Simulation summary

| Crystal | System | Method | Remark | Binding energy E_b of the iodine 3d5/2 level with respect to the vacuum level of the surface without adsorbates (calibrated to one measured line) [eV] |
|---|---|---|---|---|
| hydroxylated monoclinic HfO₂(1̄11) surface (2.3 terminal OH/nm², 2.3 bridging OH/nm²) | I atom (bonded to Ti, and to Hf of the surface; one of 3 alike) of intact adsorbed TiI4, adsorbed at an areal density of 0.76/nm² | PBEsol ΔSCF on r2SCAN+rVV10 geometries | its lab check passed, but had no case like this; a bond of the surface opens | 624.58 |